Computed values

At the DFT (PBEsol) level, tantalum cluster (n = 4) on a bare RuAl(110) substrate (most favorable lying-down configuration) shows a d_min(Ta-Ta) in the cluster of 2.53 Å, a shortest interatomic distance to Ru in the surface of 2.32 Å, a cluster net charge from Bader analysis of 0.91 e, a Hirshfeld-partitioned net spin moment on the supported cluster of 0.0 μ_B and a binding energy of the cluster to the surface, relative to the free cluster in the same frozen geometry (positive if bound) of 19.32 eV.